Calculated properties

solid Y(C5HMe4)3 (C5HMe4 has SMILES Cc1c(C)c(C)[cH-]c1C) (crystal of discrete molecules packed in R-3, 2 f.u. in the primitive cell) was studied in rev-vdW-DF2, where its average Y-C bond distance equals 2.719 Å, its shortest intermolecular carbon–hydrogen contact distance equals 2.70 Å, its nearest H–H distance between neighbouring molecules equals 2.19 Å and its nearest C–C distance between neighbouring molecules equals 3.55 Å.